First-principles data

*CF3C(O)CHC(CF)O → *CC(O)CHC(CF3)O + *F over Ru(0001) by harmonic transition-state theory on rev-vdW-DF2 (remark: this method missed its lab check on barriers) => log₁₀ of the forward rate constant kf (s⁻¹) at 200 °C 8.4, log₁₀ of the forward rate constant kf (s⁻¹) at 300 °C 9.2, log₁₀ of the forward rate constant kf (s⁻¹) at 400 °C 9.8, log10(k_rev/s⁻¹) at 300 °C, per site at unit coverages 2.4
the reaction CH3C(CH)CH2* + O* → CH3C(CH)CH* + OH* on Mo(110) by harmonic transition-state theory on rev-vdW-DF2 (remark: this method missed its lab check on barriers) => log10 k_fwd (s⁻¹ per site, unit coverages) at 200 °C 0.3, log10 k_fwd (s⁻¹ per site, unit coverages) at 300 °C 2.6, log10 k_fwd (s⁻¹ per site, unit coverages) at 400 °C 4.1, log10(k_rev/s⁻¹) at 300 °C, per site at unit coverages 7.9